Simulation summary

1. gas-phase dissociative ionization e⁻ + CuCp(OH) → Cu(OH) + Cp⁺ + 2 e⁻: PBE0-D3(BJ)//ωB97X-D3(BJ) (remark: not checked against measurements; the double hybrid and the other functionals disagree) thermodynamic threshold (T = 0 K) 10.44 eV
2. reaction Al(C2H5)(acac)* → Al(acac)* + C2H5* on Al-terminated RuAl(100), acac: acetylacetonate: optB88-vdW//rev-vdW-DF2 (remark: this method puts whole depositions too far uphill) reaction energy with each species adsorbed separately 0.66 eV
3. gas-phase dissociative ionization e⁻ + ZnMe(SiCl3) → Zn(SiCl3) + CH3⁺ + 2 e⁻: B2GP-PLYP-D3(BJ)//ωB97X-D3(BJ) (remark: not checked against measurements) thermodynamic threshold (T = 0 K) 12.74 eV
4. LaRhGe3 [I4mm], r2SCAN structure: HSE06 + Boltzmann transport with a constant mean free path (remark: the same calculation in r2SCAN missed its lab check) ordinary RH at 295 K (H ∥ a, low-field limit, negative if electron-like) 0.535 ×10⁻¹⁰ m³/C, RH (ordinary, B → 0, B ∥ c, T = 295 K, negative if electron-like) 2.83 ×10⁻¹⁰ m³/C, ordinary RH at 295 K (low-field limit, directional average, negative if electron-like) 1.30 ×10⁻¹⁰ m³/C
5. amorphous InGaZnO4, Zn atom (bonded to 4 O; 2.69 Å from the defect) at an O vacancy (charge 0; the missing O was bonded to 2 In and 1 Zn; nearest metals Zn at 1.7 Å, In at 1.8 Å, In at 2.2 Å, Zn at 2.7 Å and Zn at 3.1 Å): r²SCAN (remark: such values missed their lab check; a learned potential made the glass) ⁶⁷Zn quadrupolar coupling constant C_Q 24.5 MHz, quadrupolar asymmetry 0.44
6. Cl at the fcc Rh Σ9 (221)[1-10] symmetric tilt GB, area per solute atom of 0.87 nm²: r²SCAN (remark: not checked against measurements; the host has moments that may be an artifact) surface segregation energy from a substitutional site in bulk Rh, solute at its most stable site on either fracture surface (negative if bound) -5.14 eV
7. near-interfacial H_i defect in an a-SiO2/a-InGaZnO4 stack, depth of 4.1 Å in amorphous SiO2 from interface 2, 1 O neighbor(s) in charge state +1, 1 Si neighbor(s) in charge state -1: HISS (remark: one site in one model; not converged with the cell's size; the same calculation in HSE06 missed its lab check) disproportionation energy U_eff for 2 D^q → D^(q+1) + D^(q−1), q = 0 -2.29 eV
8. La3Pt3Bi4 [I-43d], r2SCAN structure: LAK + Boltzmann transport with a constant mean free path (remark: the same calculation in r2SCAN missed its lab check; without dispersion, so weakly bound layers or chains may lie too far apart) weak-field ordinary Hall coefficient at 295 K -2.91 ×10⁻¹⁰ m³/C
9. β-silicon nitride, N vacancy defect paired with a substitutional C impurity at the Si site, charge -2, spin 1/2, on the N site with 3 Si at a mean 1.74 Å, about C1 symmetry, nucleus: Si with 4 N at 1.72 to 1.73 Å, 2.59 Å from the atom with the most spin: HSE (remark: the isotropic part lacks core polarization) eigenvalue of A(²⁹Si) closest to zero -55.0 MHz, ²⁹Si A-tensor principal component of second-largest magnitude -55.2 MHz, ²⁹Si principal hyperfine coupling constant of largest magnitude -66.0 MHz
10. gaseous IrCp(CO)(N2)⁻, doublet, in loosely held pieces, anion of: carbonyl(cyclopentadienyl)(dinitrogen)iridium: ωB97X-D3(BJ) Hirshfeld charge q(Ir) -0.14 e, spin population (Hirshfeld) of the iridium atom 0.70
11. bare α-Al2O3(0001), surface Al atom (bonded to 3 O, and to F of the adsorbate; 0.2 Å above the adsorbate-free surface's top heavy atom) beside intact adsorbed CF3COOH, coverage 0.73 per nm²: r2SCAN on r2SCAN+rVV10 geometries (remark: at best metastable, as a reacted form is lower; a bond of the surface opens) ground-state Bader charge of Al 2.48 e, Bader atomic charge q(Al) in the core-hole final state, hole charge counted 2.98 e
12. gaseous Sn(CH2tBu)Cl3⁻, doublet, anion of: trichloro(neopentyl)tin: ωB97X-D3(BJ) vibrational zero-point energy 4.156 eV
13. amorphous SiN:H containing 20 at.% hydrogen (modeled as Si44N62H26), one He atom: PBE0-D3(BJ) on r2SCAN+rVV10 geometries (remark: not checked against measurements; the glass is a bond-switching model) binding energy at the deepest site in the host (free gas as zero, negative if bound, median across 5 cells) 0.01 eV
14. gas-phase ion-pair formation e⁻ + AsH(iPr) → As(iPr)⁺ + H⁻ + e⁻: r2SCAN-D4//ωB97X-D3(BJ) (remark: not checked against measurements) thermodynamic threshold (T = 0 K) 10.12 eV
15. surface-hydroxylated m-HfO2(-111) (2.3 OH_t and 2.3 OH_br per nm²), C atom (bonded to 3 H and C; one of 6 alike) of intact adsorbed SiH2(NHtBu)2, θ = 0.76 nm⁻²: r2SCAN on r2SCAN+rVV10 geometries ground-state Bader charge of C 0.01 e, Bader atomic charge q(C) in the core-hole final state, hole charge counted -1.08 e, screening electrons gained by the adsorbate with the core hole (Bader count, which overstates charge transfer) 0.12, highest minus lowest initial-state C 1s core-level shift (CLS) among like atoms 0.31 eV
16. Mo–O bond scission in MoO((CH3)3CN)* to form Mo((CH3)3CN)* and O* on Mo(111): harmonic transition-state theory on r2SCAN+rVV10//rev-vdW-DF2 (remark: the same calculation in rev-vdW-DF2 missed its lab check on barriers) log10 of the rate constant of the forward reaction in s⁻¹ at 200 °C -1.1, log10 of the rate constant of the forward reaction in s⁻¹ at 300 °C 1.4, log10 of the rate constant of the forward reaction in s⁻¹ at 400 °C 3.1, log10 of the reverse rate constant in s⁻¹ at 300 °C, per site at unit coverages 7.3
17. a shorted capacitor of polar (Pca21) Hf0.5Zr0.5O2 (111) between Ru(0001) electrodes, 6 cation planes thick, ordered alloy, hcp Ru strained to fit the film, abrupt single-domain model, polarization counted from cubic fluorite, with 1/2 N added for each outermost cation at its top interface: r2SCAN+rVV10 (remark: not checked against measurements) difference in average electron barrier height of the two interfaces (polarization up minus down) -0.06 eV, up-polarity energy with respect to down polarity -0.47 J m⁻², VTE at which both polarities are equally favorable in energy (first-order estimate) 0.69 V
18. zincite (zinc oxide), substitutional Ga impurity at the Zn site, defect charge of +1: r²SCAN minimum principal value of the onsite force-constant tensor Φii of the gallium atom 20.7 eV/Å², middle eigenvalue of the on-site force-constant matrix of Ga 21.9 eV/Å², maximum principal value of the onsite force-constant tensor Φii of the gallium atom 21.9 eV/Å²
19. a-HfO2/ML-WSe2, Se atom (bonded to 3 W at 2.51 to 2.53 Å and 1 Hf at 3.33 Å; 1.6 Å into the monolayer WSe2 from the interface) in a stack: HSE06 on HSE06+D3(BJ) geometries (remark: one small model of the interface) ground-state Se partial charge from intrinsic atomic orbitals -0.15 e
20. monoclinic ZrO2 [P21/c], Ag on Zr's site, charge -1: r²SCAN mean Bader charge on the 2 O atoms in the lower-valued of 2 groups at 2.0 Å from the defect centre -1.19 e, O Bader charge averaged over 2 atoms of the type with the higher signed value among 2 types 2.0 Å from the defect center -1.12 e, O Bader charge (mean of 2 atoms, 2.9 Å from defect centre) -1.27 e, q_Bader(O) for one atom 3.0 Å from the defect center -1.31 e, q_Bader(Zr) for one atom 3.0 Å from the defect center 2.65 e, q_Bader(O) for one atom 3.1 Å from the defect center -1.31 e
21. tBuNH2 adsorbed on bare NiAl(110), not dissociated, surface concentration 1.08E14 cm-2: r2SCAN+rVV10 adsorbate charge state from Bader charge analysis (net charge, electron gain negative) -0.09 e, adsorption-induced work function change -1.32 eV
22. α-cristobalite SiO2(101) with 4.9 single silanols per nm², reaction O-Hf(NEt2)3* + H2O + H2O → O-Hf(NEt2)2(OH)* + HNEt2 + H2O (co-reactant's ligand exchange; following O-H* + Hf(NEt2)4 → O-Hf(NEt2)3* + HNEt2; the grafted Hf is bonded to one O and one OH of the surface), 1.63 nm² cell: rev-vdW-DF2//r2SCAN+rVV10 (remark: r2SCAN+rVV10 missed its lab check on barriers; a barrierless path may exist; a higher saddle may lie on the way; a lower path may exist; other bonds change too) reverse barrier from the adsorbed products 1.35 eV, energetic span δE, max(Ej − Ei) with state j after state i, desorption included 0.74 eV
23. AlN [P63mc], S on N's site at the I2 stacking fault on (0001), charge +1: r²SCAN (remark: not checked against measurements) dopant segregation energy at the site closest to the fault plane, taken from the side of the polar fault with the lower dopant energy, negative values meaning segregation is favored -0.005 eV, minimum segregation energy over sites near the planar fault, for the side of the polar fault on which the defect has the lower energy, negative if bound to the fault -0.027 eV
24. H diffusion along the Σ11 (113)[1-10] symmetric tilt grain boundary in fcc Al: RPBE (remark: the same calculation in r2SCAN missed its lab check) H interstitial migration barrier along [1-10] 0.17 eV, H interstitial migration barrier along [33-2] 0.25 eV